First-principles data

## an O vacancy with added F near the interface of amorphous HfO2 on amorphous Al2O3, 0.9 Å into the amorphous HfO2 from interface 1
DFT (r2SCAN) results
remark: one site in one model; the defect moves or rebonds away from this site; a lower structure may be missing; not checked against measurements
binding energy (positive if bound) relative to interstitial F 5.2 Å into the amorphous HfO2 (Fermi level at the VBM of amorphous HfO2): 0.83 eV
binding energy (positive if bound) relative to interstitial F 5.2 Å into the amorphous HfO2 (Fermi level at mid-gap of amorphous HfO2): 0.83 eV